Computed values

## La2InGaO6 in R-3
HSE06 results
volume: 13 Å³ per atom